Computed values

At the r²SCAN+U+rVV10 level, MoP5O15 [P2_1/m] shows an E_form of -2.11 eV per atom.
At the r²SCAN level, GaAl14Si [Amm2] shows an E_form of 0.07 eV per atom.
At the r²SCAN+rVV10 level, Cs2LiPuBr6 [P-3m1] shows an E_form of -1.98 eV per atom.
At the r²SCAN+rVV10 level, Cs2RbScCl6 [Fm-3m] shows an E_form of -2.46 eV per atom.
At the r²SCAN level, Ti5TaRh6 [Immm] shows an E_form of -0.78 eV per atom.
At the r²SCAN level, LiAgSn2S4 [Fmm2] shows an E_form of -0.57 eV per atom.
At the r²SCAN level, Ti2Ta2NbB6 [Cmmm] shows an E_form of -0.94 eV per atom.
At the r²SCAN level, CaAu6Sb2 [C2/m] shows an E_form of -0.23 eV per atom.
At the r²SCAN level, RhRuTaO6 [P42nm] shows an E_form of -1.84 eV per atom.
According to r²SCAN, LaRhIn [P2_1/m] has an E_form of -0.81 eV per atom.
At the r²SCAN+rVV10 level, ordered Cs0.2Rb0.8H [Immm] shows an E_form of -0.28 eV per atom.
According to r²SCAN, ScAg3In [Cmcm] has an E_form of -0.24 eV per atom.